MgZnO2 (Pmc21) with 6.25% of the Mg sites occupied by Mo (1.3×10²¹ cm⁻³), ordered alloy, periodic array of neutral dopants, at the undoped r2SCAN lattice, site symmetry 1, no spin-orbit coupling by TASK on r2SCAN geometries (remark: not checked against measurements; another form is close in energy, and other methods may prefer it; its carriers are neither clearly free nor bound) → calculated mean position of the second-lowest majority-spin Mo d level in the band gap above the VBM 2.78 eV, calculated bottom of the second-lowest majority-spin Mo d level in the gap (above the valence band edge) 2.78 eV, calculated top of the second-lowest majority-spin Mo d level in the gap (above the valence band edge) 2.78 eV, filling of the second majority-spin Mo d level in the gap, counted from the bottom 100 %, share on Mo of the second-lowest majority-spin Mo d level in the gap 77 %
CH3CH(CH3)OH* dissociation to CH3CH(CH3)O* + H* on CH3/Ru(0001) with 5.9 CH3 species/nm², 1.02 nm² cell by RPBE//rev-vdW-DF2 → E_TS(covered) − E_TS(clean), both relative to the gas phase 0.23 eV
previously adsorbate-free (110) face of rutile-structure SnO2 loaded with 2.3 HF per square nanometer, 1.29 nm² cell by r2SCAN+rVV10 (remark: from a provisional projection; sensitive to the slab's thickness) → back-bond strength as mean ICOHP before modification, O–Sn bonds that stay intact at surface O bonding to 1 added H -6.07 eV, mean ICOHP per intact O–Sn back bond in the modified surface, surface O carrying 1 added H -4.21 eV
zinc-blende GaSb, Ga-on-Sb antisite defect (Ga(Sb)), in its lowest form at each charge by HSE (remark: the spin is unsure; a charge isn't stable at this strain; not checked against measurements) → E_f(ε) − E_f(0) for charge state q = 0, biaxial strain ε = +2% in the (001) plane, most favorable orientation -38 meV
vacant O site near the boundary between non-crystalline Y2O3 and non-crystalline SiO2, 1.3 Å into the amorphous Y2O3 from interface 1, at a site bonded to 4 Y by HSE (remark: one site in one model; the glass itself may hold the carrier; this method missed its lab check) → vertical charge transition level above the VBM of amorphous Y2O3 (charge +1 → 0) 5.09 eV, reorganisation energy released in charge state 0 after vertical charge transition from +1 0.89 eV, vertical charge transition level above the VBM of amorphous Y2O3 (charge 0 → +1) 3.13 eV, reorganisation energy released in charge state +1 after vertical charge transition from 0 1.07 eV, ΔQ (+1/0) 4.2 amu^½ Å
reaction Ti(N(CH3)2)3(Cp)* + H* → Ti(N(CH3)2)3* + CpH* on Si-terminated TiSi(210) (axes b < c < a) by optB88-vdW//rev-vdW-DF2 (remark: the same calculation in rev-vdW-DF2 missed its lab check; the path may rise further; a lower path, on which other bonds change too, may exist; an H atom lies under the surface at this top, so a lower path may exist; only an estimate, as no saddle converged) → reaction barrier referenced to the separately adsorbed reactants 0.91 eV
monoclinic HfO2 in P21/c, Ta atom occupying a Hf lattice site neighboring a La atom occupying a Hf lattice site (Ta(Hf)–La(Hf)), charge +1, spin 1/2, about C1 symmetry, nucleus: Hf with 7 O at 2.02 to 2.23 Å, 3.12 Å from the atom with the most spin by r2SCAN on HSE06 geometries → Voronoi spin population of the atom -0.004 electrons
Fe5 cluster adsorbed on monolayer MoSe2, lowest form found, unreacted with the surface by r2SCAN+rVV10 (remark: this method missed its lab check) → cluster binding energy per atom vs. separated adatoms on the surface (positive = bound) 1.01 eV, E_f/atom, referenced to the bulk metal 2.21 eV, cohesive energy per atom of the adsorbed cluster, including its bonding to the surface, vs. free atoms (positive = bound) 2.67 eV